Calculated properties

Experimentally, AlNi (Pm-3m) has a formation enthalpy of -118.4 kJ/mol. Within vdW-DF-C09, AlNi (C2/m) (remark: doubtful: it includes the strain energy of another functional's geometry) is found to have an energy of formation of -0.45 eV/atom.

Within DFT (LDA), O$_4$Sn$_3$Zn (Pmm2) is found to have an energy of formation of -1.43 eV/atom.

Within DFT-PBEsol, TiAl2 (Cmcm) is found to have an energy of formation of -0.35 eV/atom.

scheelite-type rubidium pertechnetate (I4$_1$/a) was studied in SevenNet-l3i5 (machine-learned potential), where its energy of formation equals -1.70 eV/atom.

Within MACE-MPA-0 (machine-learned potential), As$_2$CuSn (I$\bar{4}$2d) is found to have an energy of formation of -0.03 eV/atom.

EuGa$_4$ (I4/mmm) was studied in DFT-r2SCAN (remark: doubtful: it includes the strain energy of another functional's geometry), where its energy of formation equals -0.51 eV/atom.

WCu5 (P6322) was studied in revPBE (remark: doubtful: it includes the strain energy of another functional's geometry), where its energy of formation equals 0.36 eV/atom.

Au$_7$Cs$_4$Sn$_2$ (R$\bar{3}$m) was studied in DFT-PBEsol, where its energy of formation equals -0.33 eV/atom.

YNbO4 (P2/c) was studied in DFT-PBEsol, where its energy of formation equals -3.30 eV/atom.

Within DFT-PBEsol, ScTlSe2 (R-3m) is found to have an energy of formation of -1.24 eV/atom.

Within DFT-PBE, ordered Ga$_{0.75}$Al$_{0.25}$Sb (Cm) is found to have an energy of formation of -0.16 eV/atom.

Within PET-OMat-S (machine-learned potential), BiCu$_3$Sn$_2$ (P$\bar{3}$m1) is found to have an energy of formation of 0.04 eV/atom.

ordered NaTa$_{0.5}$Nb$_{0.5}$O$_3$ (P4/m) was studied in DFT-PBE, where its energy of formation equals -2.57 eV/atom.

RhCo2 (P-3m1) was studied in DFT-PBEsol (remark: doubtful: it includes the strain energy of another functional's geometry), where its energy of formation equals 0.10 eV/atom.

Within SevenNet-0 (machine-learned potential), GeSnO4 (Pmmm) is found to have an energy of formation of -1.60 eV/atom.

Within DFT-PBE, BC$_3$DyLaRu$_6$ (P$\bar{6}$m2) is found to have an energy of formation of -0.14 eV/atom.